DFT results

Task: estimate the r²SCAN result for the (100) SnPN3 surface (P2_1).
Answer: surface energy per unit area 1.13 J m-2

Task: estimate the r²SCAN+rVV10 result for the (211) ordered BeTe0.75Se0.25 surface (P-43m).
Answer: surface energy per unit area 0.82 J m-2

Task: estimate the r²SCAN+rVV10 result for the (20-1) HgIn4Te3 surface (C2/m) (remark: perhaps lowered by a distortion).
Answer: surface energy per unit area 0.32 J m-2

Q: What does r²SCAN give for the (001) Ca3AgSn3 surface (Imm2)?
A: The surface energy per unit area is 0.47 J m-2.

Task: estimate the r²SCAN+rVV10 result for the (011) CsLi2BS3 surface (Pnma).
Answer: surface energy per unit area 0.28 J m-2

Task: estimate the r²SCAN result for the (107) Mg3Ag4 surface (I4/mmm).
Answer: surface energy per unit area 0.95 J m-2

Task: estimate the r²SCAN result for the (201) LaMg3Ga2 surface (C2/m).
Answer: surface energy per unit area 0.95 J m-2

Q: What does r²SCAN+U give for the (-111) SrMgNi(PO4)2 surface (P-1)?
A: The surface energy per unit area is 0.73 J m-2.

Q: What does r²SCAN give for the (100) IrTaO4 surface (I4_1md)?
A: The surface energy per unit area is 1.33 J m-2.

Q: What does r²SCAN+rVV10 give for the (001) surface of Bi4MgS7 (Cm)?
A: The surface energy per unit area is 0.28 J m-2.

Q: What does r²SCAN give for the (110) surface of MgCd3Se4 (I-42m)?
A: The surface energy per unit area is 0.41 J m-2.

Task: estimate the r²SCAN result for the (111) NiPtSi2 surface (Pmc2_1) (spin-restricted).
Answer: surface energy per unit area 1.62 J m-2

Task: estimate the r²SCAN result for the (001) Cu2SiS3 surface (P2_1/c).
Answer: surface energy per unit area 0.29 J m-2

Task: estimate the r²SCAN result for the (103) BaMg2Sn2 surface (P4/nmm).
Answer: surface energy per unit area 0.67 J m-2

Task: estimate the r²SCAN+rVV10 result for the (100) Al2SeS2 surface (I4_1md).
Answer: surface energy per unit area 0.70 J m-2

Q: What does r²SCAN+rVV10 give for the (110) surface of La4BiTe7 (P-4m2)?
A: The surface energy per unit area is 0.66 J m-2.

Q: What does r²SCAN+rVV10 give for the (10-1) surface of InSn2S4 (C2/m)?
A: The surface energy per unit area is 0.18 J m-2.

Task: estimate the r²SCAN result for the (110) Sr2Y2O5 surface (Cmce) (remark: perhaps lowered by a distortion).
Answer: surface energy per unit area 1.13 J m-2

Task: estimate the r²SCAN result for the (011) surface of ZnHfN2 (Pna21) (remark: may be polar).
Answer: surface energy per unit area 1.93 J m-2

Q: What does r²SCAN give for the (310) Sr3CdO4 surface (Pm-3m)?
A: The surface energy per unit area is 0.81 J m-2.

Task: estimate the r²SCAN result for the (30-31) surface of SrCo2In9 (P6/mmm) (no spin).
Answer: surface energy per unit area 0.78 J m-2

Task: estimate the r²SCAN result for the (211) ZrGe surface (Pm-3m) (remark: perhaps lowered by a distortion).
Answer: surface energy per unit area 0.39 J m-2

Q: What does r²SCAN+rVV10 give for the (230) ordered Mg0.75Zn0.25O surface (Pmn2_1)?
A: The surface energy per unit area is 1.59 J m-2.

Task: estimate the r²SCAN+U result for the (011) post-perovskite Fe2O3 surface (Cmcm).
Answer: surface energy per unit area 0.82 J m-2
Measurements on Fe2O3 (haematite, R-3c) find a mean surface energy of 1.357 J/m² (surface free energy in vacuo).

Task: estimate the r²SCAN+rVV10 result for the (102) AgCd2AlTe4 surface (I-4) (remark: may be polar).
Answer: surface energy per unit area 0.50 J m-2

Task: estimate the r²SCAN result for the (0001) η-TiNi3 surface (spin-restricted).
Answer: surface energy per unit area 2.43 J m-2

Task: estimate the r²SCAN result for the (001) surface of Na5YO4 (Immm).
Answer: surface energy per unit area 0.59 J m-2

Q: What does r²SCAN give for the (001) chalcopyrite MgGeP2 surface?
A: The surface energy per unit area is 0.96 J m-2.

Task: estimate the r²SCAN+rVV10 result for the (01-1) surface of Ba3SrCa2W2O12 (P1).
Answer: surface energy per unit area 1.23 J m-2

Task: estimate the r²SCAN result for the (21-30) Ti5Ga3B surface (P6_3/mcm).
Answer: surface energy per unit area 2.11 J m-2

Task: estimate the r²SCAN result for the (10-10) surface of Mn3Ir (P63/mmc).
Answer: surface energy per unit area 1.75 J m-2

Q: What does r²SCAN give for the (110) Ag6HgBr8 surface (Fm-3m)?
A: The surface energy per unit area is 0.21 J m-2.